Calculations on the (100) face of mercury(II) sulfide (No. 31) (d_slab = 9.6 Å) with DFT (LDA) yield an electron affinity of 5.41 eV.
With r²SCAN+D4, we obtain for the (11-20) face of ordered Rb0.5K0.5AgTe (No. 164) (d_slab = 11.8 Å) an electron affinity of 2.87 eV.
Calculations on Tl substituting for Pb in a sheet of PbZnSeTe (1 in 9) with hybrid DFT (HSE06) (remark: doubtful) yield an electron affinity of 5.56 eV.
With DFT (PBEsol), we obtain for a sheet of SnSSe an electron affinity of 5.22 eV.
With r²SCAN+D3(BJ), we obtain for a 2D slab of Li2PtBr6 (No. 162) (1 layer thick) an electron affinity of 5.16 eV.
Calculations on the (100) surface of Ag2InBS4 (I-4) (11.1 Å film) with r²SCAN+D4 yield an electron affinity of 3.59 eV.
Calculations on the (11-20) face of lithium selenoindate (No. 166) (d_slab = 11.7 Å) with r²SCAN+rVV10 yield an electron affinity of 4.07 eV.
With DFT (r2SCAN), we obtain for the (001) face of α-digallium tetrabromide (d_slab = 10.0 Å) an electron affinity of 3.31 eV.
Calculations on a 2D slab of LaHBr2 (No. 194) (N = 2 layers) with r²SCAN+D3(BJ) yield an electron affinity of 3.12 eV.
With r²SCAN+D3(BJ), we obtain for the (100) face of LiCdPSe4 (No. 82) (d_slab = 6.2 Å) an electron affinity of 3.77 eV.
Calculations on the (010) surface of MgZnTe2 (Pna21) (4.4 Å film) with DFT (PBEsol) yield an electron affinity of 2.96 eV.
Calculations on the (001) face of KTlCl4 (No. 88) (d_slab = 3.8 Å) with DFT (r2SCAN) yield an electron affinity of 4.54 eV.
With rVV10, we obtain for a 2D slab of Bi3SbGa2Te9 (No. 8) (N = 2 layers) an electron affinity of 4.97 eV.
Calculations on the (11-20) surface of LiMnIrO6 (P312) (5.0 Å film) with HISS (remark: doubtful: this k-mesh is coarse for a metal) yield an electron affinity of 6.14 eV.
With HSE12s, we obtain for the (100) face of Ag2SiS3 (No. 36) (d_slab = 11.4 Å) an electron affinity of 3.52 eV.
Calculations on a 2D slab of RhGaSe3 with hybrid DFT (HSE06) yield an electron affinity of 4.47 eV.
Calculations on the (010) face of Cs2BeO2 (No. 12) (d_slab = 11.7 Å) with HSEsol yield an electron affinity of 0.80 eV.
Calculations on the (11-20) face of Rb2K2BeAs2 (No. 166) (d_slab = 8.5 Å) with DFT (r2SCAN) yield an electron affinity of 2.17 eV.
With PBEsol+D3(BJ), we obtain for the (100) face of ordered Cd0.5Zn0.5S0.5Se0.5 (No. 31) (d_slab = 8.1 Å) an electron affinity of 3.88 eV.
With r²SCAN+D3(BJ)-ATM, we obtain for the (10-11) face of CaIr2O6 (No. 162) (d_slab = 9.9 Å) (remark: doubtful) an electron affinity of 5.28 eV.
With HSE03, we obtain for a (110) surface slab of stannous selenide (slab thickness of about 8 Å) an electron affinity of 3.76 eV.
With DFT (PBEsol), we obtain for a 2D slab of ordered MoS0.5SeTe0.5 (remark: doubtful) an electron affinity of 3.54 eV.
With r²SCAN+D3(BJ), we obtain for the (100) face of Ga2AlNP2 (No. 119) (d_slab = 3.6 Å) an electron affinity of 3.88 eV.
With r²SCAN+rVV10, we obtain for the (11-20) face of Ga3BN3P (No. 156) (d_slab = 7.9 Å) an electron affinity of 3.97 eV.